Computed values

IrPtRbF6 [Pmmm]
functional: r2SCAN linear response
Curie-Weiss temperature by linear response: -339 K

NH4FeS2 [C2/m], transition: Néel
functional: r2SCAN linear response
Curie-Weiss temperature by linear response: -2406 K
magnon bandwidth by linear response: 244 meV
magnon speed by linear response: 100.2 km/s